Compound; Method; Remark; Thermodynamic energy threshold E_thr at 0 K [eV]
gas-phase dissociative ionization e⁻ + ReMe3 → ReMe2 + CH3⁺ + 2 e⁻; PBE0-D3(BJ)//ωB97X-D3(BJ); not checked against measurements; 12.67
gas-phase dissociative electron attachment e⁻ + SiH3Me → SiH3 + CH3⁻; CCSD(T)//ωB97X-D3(BJ); not checked against measurements; 3.68
gas-phase DEA reaction RhI2 + e⁻ → RhI + I⁻; ωB97M-V//ωB97X-D3(BJ); "not checked against measurements; a ground state's spin is unsure"; -1.18
process TaBr5(g) + e⁻ → TaBr4(g) + Br⁺(g) + 2e⁻; r2SCAN-D4//ωB97X-D3(BJ); not checked against measurements; 14.81